Computed values

compound, symmetry, system, theory, resistivity at 600 K by DMFT [μΩ cm], paramagnet's Seebeck coefficient at 600 K by DMFT [μV/K]
Li3Mn3Sn2, Pn-3m, "double counting: fixed, bands: r2scan, kelvin: 600", "r²SCAN+DMFT at 600 K with a fixed double counting, paramagnetic, with an assumed rate for phonons", 544, -29